{"compound": "a-InGaZnO4", "system": "In atom (neighbours O at 2.08, 2.09, 2.13, 2.26 and 2.27 Å; nearest metal Zn at 3.10 Å; 2.35 Å from the defect) at an O vacancy (charge +1; the missing O was bonded to 3 In and 1 Zn; nearest metals In at 2.1 Å, In at 2.3 Å, In at 2.4 Å, Zn at 2.4 Å and Zn at 3.0 Å)", "method": "DFT (r2SCAN)", "remark": "not checked against measurements; a learned potential made the glass; it may ionize in a larger cell; this method's Ga and In couplings were 30 to 70% too small in two measured radicals; the isotropic part lacks core polarization; this form is never the stable one in HSE06", "¹¹⁵In isotropic hyperfine coupling constant [MHz]": 360, "smallest-magnitude principal value of the ¹¹⁵In hyperfine tensor [MHz]": 355, "¹¹⁵In hyperfine interaction along the principal axis of second-strongest coupling [MHz]": 356, "¹¹⁵In hyperfine interaction along the principal axis of strongest coupling [MHz]": 370}